r2SCAN run on Sc2GeTe (R3m), spin-restricted finished: computed band gap = 0.00 eV
r²SCAN+rVV10 run on PbAc2I2 (R-3m) finished: energy of formation = -1.37 eV per atom